Computed values

Compound	Space group	Case	Functional	Remark	Result	observed
B2BaMgO5	C2	Rb incorporated on the Ba sublattice, on 1 of 6 sublattice sites	r²SCAN	-	theoretical widest gap near the Fermi level 4.982 eV; theoretical gap between filled and empty levels 0.000 eV	-
Sn2SSe3	P3m1	-	TM	-	theoretical widest gap near the Fermi level 0.770 eV; theoretical gap between filled and empty levels 0.770 eV	-
Cs2IrO6Pd	P-3m1	neutral Cs vacancy, 30-atom simulation cell	mTASK	not the ground state	theoretical widest gap near the Fermi level 0.874 eV; theoretical gap between filled and empty levels 0.000 eV	-
ordered HgGeP1.5As0.5	C2	N incorporated on the P sublattice (site 2 of 2), on 1 of 12 sublattice sites	HSE	-	theoretical widest gap near the Fermi level 0.537 eV; theoretical gap between filled and empty levels 0.537 eV	-
ordered Ga0.5Al0.5As0.25Sb0.75	C2	P incorporated on the As sublattice, on 1 of 4 sublattice sites	GGA-PBEsol	-	theoretical widest gap near the Fermi level 0.667 eV; theoretical gap between filled and empty levels 0.667 eV	-
La2O12W3	C2/c	Fe incorporated on the W sublattice (4-fold site), on 1 of 6 sublattice sites	HSE	-	theoretical widest gap near the Fermi level 3.352 eV; theoretical gap between filled and empty levels 3.352 eV; net spin moment of the cell 2 μB; largest spin moment on one atom 1.450 μB	-
Hg5SeTe5Zn	P1	S incorporated on the Te sublattice (site 2 of 5), on 1 of 15 sublattice sites	MN15	doubtful: the k-mesh, or the interpolation on it, may be too coarse	theoretical widest gap near the Fermi level 1.453 eV; theoretical gap between filled and empty levels 1.453 eV	-
MgC2	P42/mnm	-	HSE	-	theoretical widest gap near the Fermi level 3.793 eV; theoretical gap between filled and empty levels 3.793 eV	-
beta-B2CaH8	P4_2/m	neutral H interstitial, 44-atom simulation cell	HSE	-	theoretical widest gap near the Fermi level 3.734 eV; theoretical gap between filled and empty levels 0.000 eV	-
bixbyite In2O3	Ia-3	Te substituting for In (site 1 of 2), 1 in 16	GGA-PBEsol	-	theoretical widest gap near the Fermi level 1.012 eV; theoretical gap between filled and empty levels 0.000 eV	undoped In2O3 (Ia-3): band gap 2.6 eV
AuF5Mg	P-1	In incorporated on the Mg sublattice, on 1 of 4 sublattice sites	DD-r2SCANH	-	theoretical widest gap near the Fermi level 5.322 eV; theoretical gap between filled and empty levels 5.322 eV; net spin moment of the cell 1 μB; largest spin moment on one atom 0.681 μB	-
ordered PbS0.75Se0.25	Fmm2	neutral S antisite on the Pb site (next to 5 S and 1 Se), 32-atom simulation cell	HSE	-	theoretical widest gap near the Fermi level 0.486 eV; theoretical gap between filled and empty levels 0.146 eV; net spin moment of the cell 2 μB; largest spin moment on one atom 0.606 μB	-
H4Na2Pd	I4/mmm	-	evGW0@r2SCAN	-	theoretical widest gap near the Fermi level 4.178 eV; theoretical gap between filled and empty levels 4.178 eV	-
Ag2BeS4Si	I-4	-	r2SCAN+SOC	-	theoretical widest gap near the Fermi level 2.686 eV; theoretical gap between filled and empty levels 2.686 eV	-
Be3S2Se2Zn	Cmm2	neutral Se antisite on the Be site (site 2 of 2), 32-atom simulation cell	DD-r2SCANH	-	theoretical widest gap near the Fermi level 2.470 eV; theoretical gap between filled and empty levels 2.470 eV	-
NbRhCuIn	F-43m	V substituting for Nb, 1 in 8	HSE	-	theoretical widest gap near the Fermi level 0.272 eV; theoretical gap between filled and empty levels 0.272 eV	-